Na2InRhCl6 [R3] (on the lattice of Na2LiRhCl6) was studied in hybrid DFT (HSE06), where its lowest ω$_{opt}$(Γ) (< 0 if imaginary) equals 71.05 cm⁻¹.
Within DFT (PBEsol), Ge$_{4}$SnSSe$_{4}$ [R3m] (+0.75% [1$\bar{1}$00] uniaxial strain) is found to have a lowest ω$_{opt}$(Γ) (< 0 if imaginary) of 44.75 cm⁻¹.
La$_{6}$MoO$_{12}$ [R$\bar{3}$] (+1.5% biaxial strain parallel to (10$\bar{1}$0)) was studied in DFT (PBEsol), where its lowest ω$_{opt}$(Γ) (< 0 if imaginary) equals 78.84 cm⁻¹, its average ε$_{∞}$ equals 5.010 and its static refractive index n(0) averaged over directions equals 2.238.
Within DFT (PBEsol), HfPdGeSi [Pmn2$_{1}$] (at the lattice parameters of TiPdGeSi) is found to have a lowest ω$_{opt}$(Γ) (< 0 if imaginary) of 83.59 cm⁻¹.
Within DFT (PBEsol), NbZr3C2N2 [Cmmm] is found to have a lowest ω$_{opt}$(Γ) (< 0 if imaginary) of 133.4 cm⁻¹, a total EPC strength λ of 0.584 and an electronic MFP λ$_{e}$ (T = 300 K) of 5.750 nm.
Within PET-OMat-S (machine-learned potential), RbNaLiSb [R3m] is found to have a lowest ω$_{opt}$(Γ) (< 0 if imaginary) of 50.62 cm⁻¹.
Within DFT (PBEsol), In$_{3}$SbP$_{2}$As$_{2}$ [Amm2] (at the lattice parameters of In$_{3}$GaP$_{2}$As$_{2}$) is found to have a lowest ω$_{opt}$(Γ) (< 0 if imaginary) of -52.80 cm⁻¹.
CsHS [P21/m] was studied in hybrid DFT (HSE06), where its lowest ω$_{opt}$(Γ) (< 0 if imaginary) equals 26.32 cm⁻¹.
RbAgS [P6$_{3}$/mmc] was studied in GAM, where its lowest ω$_{opt}$(Γ) (< 0 if imaginary) equals 50.97 cm⁻¹.
Within DFT (PBEsol), LiMgPtAs [F$\bar{4}$3m] is found to have a lowest ω$_{opt}$(Γ) (< 0 if imaginary) of 58.04 cm⁻¹.
ZnS [R3m] (at the lattice parameters of ZnSe) was studied in DFT (PBEsol), where its lowest ω$_{opt}$(Γ) (< 0 if imaginary) equals 58.56 cm⁻¹, its average ε$_{∞}$ equals 6.242, its static refractive index n(0) averaged over directions equals 2.498 and its n$_{e}$ − n$_{o}$ equals 0.009. As measured, unstrained ZnS (cubic, F-43m) has a refractive index of 2.4 (at 632 nm, 298 K). As measured, unstrained ZnS (phase not stated) has an electronic permittivity of 5.07 (300 K). As measured, unstrained ZnS (wurtzite, P63mc) has a size of the birefringence of 0.004 (single crystal, at 1400 nm).
Within rVV10, PdO$_{2}$F$_{2}$ [P$\bar{1}$] is found to have a lowest ω$_{opt}$(Γ) (< 0 if imaginary) of 123.9 cm⁻¹.
Within DFT (r2SCAN), InAl$_{3}$Sb$_{2}$As$_{2}$ [Cm] (-1.6% biaxial strain parallel to (010)) is found to have a lowest ω$_{opt}$(Γ) (< 0 if imaginary) of 40.94 cm⁻¹.
Within DFT (r2SCAN), RbBiSTe [R3m] is found to have a lowest ω$_{opt}$(Γ) (< 0 if imaginary) of 47.26 cm⁻¹.
Pb$_{2}$SSe [C2/m] ((001)-plane biaxial strain: -3%, cell clamped out of plane) was studied in PET-OMAD-S (machine-learned potential), where its lowest ω$_{opt}$(Γ) (< 0 if imaginary) equals 46.25 cm⁻¹.
PtS [P4$_{2}$/mmc] (-0.8% biaxial strain parallel to (110)) was studied in hybrid DFT (HSE06), where its lowest ω$_{opt}$(Γ) (< 0 if imaginary) equals 112.7 cm⁻¹.